Task: estimate the r2SCAN result for Al₅GaIn₂N₈ (#8).
Answer: lattice parameter along the a axis 11.85 angstrom, b 3.208 angstrom and cell parameter along the c axis 11.21 angstrom

Task: estimate the HISS result for CaCl2-type PtO₂ (100) (thickness t = 8.9 Å).
Answer: calculated smallest direct gap 0.999 eV

Q: What does PBEsol give for cobalt-site ruthenium (Ru_Co) in CoLa (#194) (1 out of 16)?
A: The lattice parameter along the a axis is 4.678 angstrom, the cell parameter along the c axis is 4.588 angstrom, the avg. dopant–NN distance (2 neighbors) is 2.356 angstrom and the change in average atomic volume is 0.901 %.

Task: estimate the HSE12s result for the (001) surface of Co2Ag2Cu (C2/m) (16.6 Å film).
Answer: calculated band gap 0.00 eV

Task: estimate the rVV10 result for selenium-site tellurium (Te_Se) in 2H-NbSe₂ (1 out of 16) (remark: doubtful: the cell isn't fully relaxed).
Answer: density of states within about 0.4 eV of the Fermi energy 0.744 states/eV per atom

Task: estimate the r²SCAN+D3(BJ)-ATM result for a neutral zirconium antisite on the indium site (Zr_In) in InZr₃CN (#164) (36-atom simulation cell).
Answer: density of states within about 0.4 eV of the Fermi energy 0.410 states/eV per atom

Q: What does PBEsol give for SnVS₄ (#74) (remark: without LO-TO splitting)?
A: The highest optical phonon frequency at Γ is 346 cm-1.

Task: estimate the PBEsol+SOC result for SmOBr (100) (#129) (thickness t = 3.9 Å).
Answer: surface formation energy 0.48 J/m2

Task: estimate the LDA result for thallium-site lead (Pb_Tl) in a sheet of TlCaI₃ (1 out of 6).
Answer: E_vac − E_CBM 3.27 eV

Q: What does HISS give for the (11-20) surface of YSeF (P63/mmc) (7.9 Å film)?
A: The calculated smallest direct gap is 3.497 eV.

Q: What does r2SCAN give for Cu₂YSi₂ (100) (#139) (thickness t = 3.9 Å)?
A: The work function Φ is 4.02 eV.

Q: What does r²SCAN+D3(BJ)-ATM give for a neutral fluorine-site vacancy (V_F) (next to 2 Ag) in Bi₂AgF₈ (#12) (33-atom simulation cell)?
A: The density of states within about 0.4 eV of the Fermi energy is 0.165 states/eV per atom.